DFT results

Q: What does RPBE give for Ge diffusion along the Σ11 (113)[1-10] symmetric tilt grain boundary in fcc Rh (remark: the same calculation in r2SCAN missed its lab check)?
A: The energy change on segregation from the lowest-energy site in bulk Rh (negative if energetically favourable) is -0.28 eV.

Task: estimate the RPBE result for diffusion of H along the Rh(111)–TaN(0001) coincidence boundary, with Ta-terminated WC-type TaN (16:13 lattice match, 13.9° rotation, strains of 1.5% and 1.5% in TaN) (remark: the same calculation in r2SCAN missed its lab check; an idealized interface).
Answer: energy change on segregation from the lowest-energy site in bulk Rh (negative if energetically favourable) -0.41 eV

Q: What does RPBE give for interfacial diffusion of Cl along the N-terminated Rh(111)–TiN(111) coincidence boundary (16:13 lattice match, 13.9° rotation, strains of -0.4% and -0.4% in TiN) (remark: the same calculation in r2SCAN missed its lab check; an idealized interface)?
A: The energy change on segregation from the lowest-energy site in bulk Rh (negative if energetically favourable) is -1.57 eV.